Calculated properties

Calculations on interfacial In at coincident Mo(110)/3C-SiC(111) (Si-terminated) (A = 0.84 nm² per solute, coincidence lattice of 6:5 surface meshes, azimuthal rotation 19.5°, SiC strained by 2.3% and 0.2%) with PBEsol (remark: not checked against measurements; an idealized interface, with no sites tried inside the SiC) yield a segregation energy at the preferred site with respect to the substitutional position in bulk Mo (negative = exothermic) of -0.10 eV.
Calculations on Ca at the bcc Mo Σ5 (210)[001] symmetric tilt GB (replacing Mo at the most compressed boundary site, coverage of one solute atom per 0.89 nm²) with r2SCAN (remark: this method missed its lab check) yield a solute segregation energy, referenced to a substitutional site in bulk Mo (negative values favour segregation) of 0.17 eV.
With RPBE, we obtain for Fe segregant at the O-terminated Mo(110)/SiO₂(0001) coincidence interface (SiO₂ as α-quartz) (A = 1.19 nm² per solute, coincidence lattice of 17:6 surface meshes, azimuthal rotation 4.7°, SiO₂ strained by -0.9% and -4.3%) (remark: not checked against measurements; an idealized interface, with no sites tried inside the SiO2; the partner has distorted) a segregation energy at the preferred site with respect to the substitutional position in bulk Mo (negative = exothermic) of -0.63 eV.
With r2SCAN, we obtain for Hf segregant at the coincidence interface between Mo(110) and β-Si₃N₄(0001) (solute at the most compressed of the Mo sites, 1.05 nm² of interface per solute, matching 15:2 surface unit cells, rotated 19.5°, Si₃N₄ at 3.6% and 1.5% strain) (remark: not checked against measurements; an idealized interface, with no sites tried inside the Si3N4) a solute segregation energy, referenced to a substitutional site in bulk Mo (negative values favour segregation) of -0.89 eV.
With PBEsol, we obtain for Mn segregant at the N-terminated Mo(110)/TiN(111) coincidence interface (A = 0.98 nm² per solute, coincidence lattice of 14:13 surface meshes, azimuthal rotation 0.8°, TiN strained by 0.2% and -2.7%) (remark: not checked against measurements; an idealized interface, with no sites tried inside the TiN) a segregation energy at the preferred site with respect to the substitutional position in bulk Mo (negative = exothermic) of -0.05 eV.
Calculations on interfacial Ag in the Mo(110)/N-TaN(0001) coincidence interface (N-terminated TaN, WC structure type) (A = 1.05 nm² per solute, coincidence lattice of 15:14 surface meshes, azimuthal rotation 0.4°, TaN strained by 1.4% and -0.7%) with RPBE (remark: not checked against measurements; an idealized interface, with no sites tried inside the TaN) yield a segregation energy at the preferred site with respect to the substitutional position in bulk Mo (negative = exothermic) of -0.46 eV.
With r2SCAN, we obtain for Mn at the coincidence interface of Mo(110) with Ru(0001) (one solute atom per 1.05 nm², matched at 15:16 surface cells, rotated by 24.7°, Ru strained by 3% and 0.9%) (remark: not checked against measurements; an idealized interface, with no sites tried inside the Ru) a segregation energy at the preferred site with respect to the substitutional position in bulk Mo (negative = exothermic) of -0.27 eV.